First-principles data

## orthorhombic HfWSi2O8 (Imm2), -1% biaxial strain in the (001) plane
r²SCAN results
lattice constant a: 6.161 Å
lattice constant b: 6.181 Å
lattice constant c: 6.067 Å
density: 7.855 g/cm³
mean distance to the nearest neighbour: 1.793 Å
shortest distance from Hf to its first shell of neighbours: 1.964 Å

## trigonal SbTe (P-3m1)
PBE+D3(BJ) results
lattice constant a: 4.295 Å
lattice constant c: 23.34 Å
density: 6.663 g/cm³
mean distance to the nearest neighbour: 3.021 Å
shortest distance from Sb to another atom: 2.931 Å
measured: a = 4.26, c = 23.9 Å (BiSe type)

## orthorhombic Na2Ag2Cl3Br (Pmm2), +2.4% biaxial strain in the (001) plane
GGA-PBE results
lattice constant a: 4.164 Å
lattice constant b: 5.928 Å
lattice constant c: 7.811 Å
density: 3.858 g/cm³
mean distance to the nearest neighbour: 2.810 Å
shortest distance from Na to its first shell of neighbours: 2.787 Å

## rhombohedral scandium indium gallium oxide (ScInGa2O6) (R3)
GGA-PBEsol results
lattice constant a: 5.221 Å
lattice constant c: 13.79 Å
density: 6.051 g/cm³
mean distance to the nearest neighbour: 1.970 Å
shortest distance from In to its first shell of neighbours: 2.113 Å
longest distance from In to its first shell of neighbours: 2.249 Å

## orthorhombic Ni2Cs2As2O7 (Imm2)
PBE+U results
lattice constant a: 5.659 Å
lattice constant b: 10.05 Å
lattice constant c: 9.279 Å

## NbRu (P4/mmm)
r²SCAN results
lattice constant a: 3.055 Å
lattice constant c: 3.383 Å
density: 10.21 g/cm³
mean distance to the nearest neighbour: 2.743 Å
measured: a = 3.106 Å (β' martensite, tetragonal, intermediate-temperature phase)

## monoclinic Ge4SSe2Te (Pm), Pm order with 67% unlike pairs
r2SCAN+rVV10 results
lattice constant a: 4.569 Å
lattice constant b: 3.850 Å
lattice constant c: 11.02 Å
density: 5.212 g/cm³
mean distance to the nearest neighbour: 2.527 Å

## tetragonal Ga3PAs2 (I-4m2)
LDA results
lattice constant a: 3.920 Å
lattice constant c: 16.58 Å
density: 5.084 g/cm³
mean distance to the nearest neighbour: 2.389 Å